First-principles data

Task: estimate the r2SCAN ΔSCF on r2SCAN+rVV10 geometries result for an N atom (bonded to 2 C and Hf, and to Ga of the surface) of intact adsorbed HfCp(NMe2)3 on clean surface of InGaZnO4 in the amorphous phase (0.86 nm⁻² coverage) (remark: not checked against measurements; one small patch, and a learned potential made the glass).
Answer: core-level N 1s binding-energy shift relative to N bonded to 2 C and Hf in gaseous HfCp(NMe2)3, a mean over 3 such atoms 1.25 eV, N 1s ΔE_i, initial-state part, relative to N bonded to 2 C and Hf in gaseous HfCp(NMe2)3, averaged over 3 such atoms 2.36 eV and final-state effect in the N 1s core-level binding energy shift with respect to N coordinated to 2 C and Hf in gas-phase (C5H5)Hf(NMe2)3, averaged over 3 such atoms -1.11 eV

Q: What does BEEF-vdW on rev-vdW-DF2 geometries give for an ordered monolayer of the phosphonic acid C11H25O4P (R-PO(OH)2 → RPO3H* + ½ H2, R = 11-hydroxyundecyl) on bare (111)-oriented rhodium surface (remark: not checked against measurements; a small difference, which magnifies errors)?
A: The ΔE_rxn per additional molecule for a coverage change from 3.22 to 4.02 nm⁻² (exothermic if negative) is -1.2 eV and the ΔE_rxn per additional molecule for a coverage change from 4.02 to 4.60 nm⁻² (exothermic if negative) is -2.0 eV.

Task: estimate the LAK on r2SCAN geometries result for an O atom (neighbours Ga at 1.90 Å (which has 4 O), Ga at 1.90 Å (4 O), Ga at 2.04 Å (4 O); 2.67 Å from the defect) at an O vacancy with one H 3.1 Å away (charge -1; as H on metal; the missing O was bonded to 2 Ga and 1 Zn; the metals nearest to the vacant site are In at 1.8 Å, Zn at 2.1 Å, Ga at 2.7 Å, In at 3.0 Å and Ga at 3.1 Å) in In-Ga-Zn oxide (amorphous, 1:1:2 metal atomic ratio) (remark: such values missed their lab check; a learned potential made the glass; it may ionize in a larger cell; metals trap two of the electrons, and in HSE06 such forms are almost never as stable as charge +1).
Answer: ¹⁷O QCC (C_Q) 5.12 MHz and quadrupole asymmetry parameter η 0.37

Task: estimate the optB88-vdW//rev-vdW-DF2 result for the reaction 9 Cu(acac)2(g) + 22 Al(CH3)3(g) → Cu9Al4(s) + 18 Al(acac)(CH3)2(g) + 30 CH3(g) (acac: acetylacetonate) (remark: this method missed its lab check, putting depositions too far uphill).
Answer: reaction energy (electronic) 3.49 eV, free energy of reaction, ΔG_r, at 200 °C and a partial pressure of 1 bar for each gas -7.74 eV, free energy of reaction, ΔG_r, at 300 °C and a partial pressure of 1 bar for each gas -9.64 eV and free energy of reaction, ΔG_r, at 400 °C and a partial pressure of 1 bar for each gas -11.54 eV

Q: What does r2SCAN+rVV10 give for rock salt GaN with Mg on 18.8% of the cation sites and compensating vacancies on 6.25% of the N sites (stress-free, one quasi-random Ga39Mg9N45 cell) (remark: this method missed its lab check)?
A: The energy difference from the wurtzite phase, E − E_wurtzite is 440.1 meV per formula unit.

Task: estimate the HSE06 result for B on C's site next to Mg on Si's site in 4H-SiC (space group P63mc) (on the quasi-cubic site of C and the quasi-cubic site of Si, net spin 0 μB at charge -1 and 1 μB at charge -2, in a metastable form at charge -1) (remark: such values missed their lab check).
Answer: reorganization energy in charge state -1, from the optimized geometry of charge state -2 0.40 eV, dimensionless Huang–Rhys coupling constant S for the defect relaxing in charge state -1 from its charge -2 geometry 5.7, 1D effective phonon energy ħΩ, charge -1, -1/-2 CCD 63 meV, reorganization energy in charge state -2, from the optimized geometry of charge state -1 0.43 eV, dimensionless Huang–Rhys coupling constant S for the defect relaxing in charge state -2 from its charge -1 geometry 5.9 and 1D effective phonon energy ħΩ, charge -2, -1/-2 CCD 67 meV

Task: estimate the transition-state theory on rev-vdW-DF2//r2SCAN+rVV10 result for the etch step Br2(g) → Br (on a further Si) + Br (on the site's own Si), with the surface's Si-Si parted, and Si-H formed (the first reaction of Br2 near the Si-H end group's bond of (*Si)(*SiH)2SiH) on H-terminated Si(110) (one H per surface Si atom) (supercell cross-section 1.25 nm²) (remark: r2SCAN+rVV10 missed its lab check on barriers; a lower path may exist; another bond may react more easily).
Answer: decadic logarithm of the barrier-crossing frequency per vacant site in s⁻¹ from the gas at 1 Torr and 25 °C -4.7, decadic logarithm of the barrier-crossing frequency per vacant site in s⁻¹ from the gas at 1 Torr and 250 °C -1.4, decadic logarithm of the barrier-crossing frequency per vacant site in s⁻¹ from the gas at 1 Torr and 600 °C 0.5, log10 of the elementary-step rate constant in s⁻¹ from the adsorbed state at T = 25 °C 0.6, log10 of the elementary-step rate constant in s⁻¹ from the adsorbed state at T = 250 °C 6.0 and log10 of the elementary-step rate constant in s⁻¹ from the adsorbed state at T = 600 °C 8.8

Task: estimate the HSE06 result for an iridium-on-gallium substitution in GaAs (gallium(III) arsenide) (ground-state configuration in each charge state) (remark: the spin is unsure).
Answer: CTL (0/-1) referenced to the valence band edge, cell volume changed hydrostatically by -1.5% 0.842 eV, CTL (0/-1) referenced to the valence band edge, cell volume changed hydrostatically by +1.5% 0.820 eV, charge transition level ε(0/-1) relative to the VBM at -2% biaxial strain in the (001) plane, most favorable defect orientation 0.838 eV, charge transition level ε(0/-1) relative to the VBM at +2% biaxial strain in the (001) plane, most favorable defect orientation 0.804 eV, ε(0/-1) − E_VBM for the lowest-energy orientation under [110] uniaxial stress at -1% strain 0.806 eV and ε(0/-1) − E_VBM for the lowest-energy orientation under [110] uniaxial stress at +1% strain 0.825 eV